DFT results

r2SCAN+rVV10 run on atomic O adsorbed on α-cristobalite SiO2(101) with 2.4 OSiMe3 and 2.4 OH per nm², coverage 0.61 per nm², reacted: CH3O (with CH3 from the surface, on Si) (remark: not checked against measurements; one of several forms of this termination; other products may be lower) finished: reactive adsorption energy relative to the gas-phase molecule (negative = exothermic) = -5.64 eV